[transition-state theory on RPBE//r2SCAN+rVV10] α-cristobalite SiO₂(101) at a surface fluorine density of 4.9 nm⁻², ligand transfer F* + B(CH3)3 → CH3* + BF(CH3)2, which hands CH3 to a top Si atom (originally bonded to 3 O and 1 F), 1.63 nm² slab cell (remark: r2SCAN+rVV10 missed its lab check on barriers): log10(rate/s⁻¹) per free site, from the gas at 1 Torr and 150 °C = -28.9, log10(rate/s⁻¹) per free site, from the gas at 1 Torr and 250 °C = -23.5, log10(rate/s⁻¹) per free site, from the gas at 1 Torr and 350 °C = -19.9
[transition-state theory on HSE06-D3(BJ)//r2SCAN+rVV10] Ge(111) covered by 1 ML H (one per top Ge atom), etch step (*Ge)3GeBr + H2O(g) → (*Ge)2GeBr(OH) + *GeH (H2O breaking the Ge-Ge back bond), 1.25 nm² slab cell (remark: r2SCAN+rVV10 missed its lab check on barriers): log10(rate/s⁻¹) per free site, from the gas at 1 Torr and 25 °C = -34.1, log10(rate/s⁻¹) per free site, from the gas at 1 Torr and 250 °C = -18.4, log10(rate/s⁻¹) per free site, from the gas at 1 Torr and 600 °C = -10.0, common logarithm of the elementary-step rate constant in s⁻¹ at 25 °C, referenced to the adsorbed state = -28.3, common logarithm of the elementary-step rate constant in s⁻¹ at 250 °C, referenced to the adsorbed state = -11.6
[transition-state theory on RPBE//r2SCAN+rVV10] Si(100)-(2×1):Cl with one Cl per dimer atom, etch step Cl2(g) → Cl (on the site's neighbour Si and the site's own Sn) + Cl (on the site's own Sn), with the surface's Si-Sn (the named bond) parted (the first reaction of Cl2 near the Sn-Si back bond of (*Si)2SnCl2; once the site has reacted with 1 Cl2; Sn in place of the reacting Si atom), A_cell = 1.18 nm² (remark: r2SCAN+rVV10 missed its lab check on barriers; a higher saddle may lie on the way; another bond may react more easily; includes the strain of a crowded layer): log10(r/s⁻¹) for barrier crossing per vacant site from the gas at 1 Torr and 25 °C = -25.1, log10(r/s⁻¹) for barrier crossing per vacant site from the gas at 1 Torr and 250 °C = -13.3, log10(r/s⁻¹) for barrier crossing per vacant site from the gas at 1 Torr and 600 °C = -6.9